Simulation summary

[PET-OMAD-S (machine-learned potential)] InGaAlAs3 (Imm2), -1.5% biaxial strain in the (100) plane: E_strain = 4.140 meV/atom, mean in-plane stress σ∥ (positive = tensile) = -1.842 GPa